Simulation summary

According to r²SCAN, (110) cleavage of Cu (space group Fm-3m, cubic) (cut between atomic planes 1.26 Å apart) has a rigid separation energy (at a rigid opening of 0.15 Å) of 0.104 J/m², a rigid separation energy (at a rigid opening of 0.3 Å) of 0.349 J/m², a rigid separation energy (at a rigid opening of 0.45 Å) of 0.661 J/m², a rigid separation energy (at a rigid opening of 0.56 Å) of 0.906 J/m², a rigid separation energy (at a rigid opening of 0.6 Å) of 0.997 J/m² and a rigid separation energy (at a rigid opening of 0.8 Å) of 1.440 J/m². According to LAK on r2SCAN geometries, an O atom (bonded to 2 In and 2 Ga; 3.05 Å from the defect) at interstitial H (charge +1; as a hydroxyl; nearest metals Ga at 2.5 Å, Ga at 2.5 Å, Ga at 2.7 Å, Ga at 3.3 Å and Ga at 3.5 Å) in amorphous ternary oxide containing indium and gallium in a mole ratio of 1 to 2 (remark: such values missed their lab check; a learned potential made the glass) has a quadrupole coupling C_Q of ¹⁷O of -2.85 MHz.